Computed values

According to r2SCAN, ordered Sn₀.₃₇₅Ge₀.₃₇₅Si₀.₂₅ in Fmm2 has an energy of mixing from Ge3Si and Sn3Si in the P-4m2 structure of 26.14 meV/atom.